DFT results

Compound & System & Method & Remark & Result \\
\hline
gas-phase reaction TeH(OEt) → TeH(OH) + C2H4 & - & transition-state theory on ωB97M-V//PBE0-D3(BJ) & not checked against measurements & common logarithm of the unimolecular rate coefficient in the high-pressure limit (s⁻¹), 200 °C -14.7; common logarithm of the unimolecular rate coefficient in the high-pressure limit (s⁻¹), 300 °C -9.7; common logarithm of the unimolecular rate coefficient in the high-pressure limit (s⁻¹), 400 °C -6.2 \\
baddeleyite-type HfO2 & substitutional vanadium on the hafnium site, net spin 2 μB at charge -1 and 3 μB at charge -2 & DFT-HSE06 & such barriers missed their lab check, and real ones can be far lower & classical electron trapping barrier from configuration-coordinate potential energy curves, defect charge -1 before capture 0.00 eV; nonradiative electron capture barrier in the Marcus approximation, charge state -1 before capture 0.00 eV \\